First-principles data

According to HSE06, interstitial Na in ordered GeSe$_{0.75}$S$_{0.25}$ in P-1 (an ordered alloy) (remark: the carriers may be the host's own; a lower state may be missing; a further charge may be stable; this method missed its lab check) has a sole stable charge state of 1 e.

According to HSE06, Sc on Ga's site in zinc-blende GaSb in F-43m has a sole stable charge state of 0.00 e.

At the DD-RSH-CAM level, a Sc-on-Al substitution in ordered Ga$_{0.75}$Al$_{0.25}$P in P-43m (an ordered alloy) shows a sole stable charge state of 0.00 e.

At the r2SCAN with HSE06 band edges level, N on Sb's site in Al8SbAs7 in F-43m (an ordered alloy) shows a sole stable charge state of 0.00 e.

According to DD-RSH-CAM, Pt on Pb's site in rock-salt PbSe in Fm-3m (remark: a further charge may be stable; this method missed its lab check) has a sole stable charge state of 0.00 e.

According to r2SCAN with HSE06 band edges, an Er-on-Al substitution in magnesium aluminium oxide spinel has a sole stable charge state of 0.00 e.

At the HSE06 level, an Er-on-In substitution in wurtzite indium mononitride (remark: this method missed its lab check) shows a sole stable charge state of 0.00 e.

According to r2SCAN with HSE06 band edges, Pb on Ti's site in anatase TiO2 in I41/amd (remark: a further charge may be stable) has a sole stable charge state of 0.00 e.

At the r2SCAN with HSE06 band edges level, an Y-on-Al substitution in ordered Ga$_{0.25}$Al$_{0.75}$P in P-43m (an ordered alloy) shows a sole stable charge state of 0.00 e.

According to DD-RSH-CAM, Sc on Ga's site in alpha-Ga2O3 in R-3c (remark: a further charge may be stable) has a sole stable charge state of 0.00 e.

At the DD-RSH-CAM level, a Sc-on-Al substitution in zinc-blende aluminum monophosphide shows a sole stable charge state of 0.00 e.

According to HSE06, a Sr-on-Ge substitution in ordered GeSe$_{0.25}$S$_{0.75}$ in P-1 (an ordered alloy, on the 2i site with 3 S neighbours at a mean 2.44 Å) has a sole stable charge state of 0.00 e.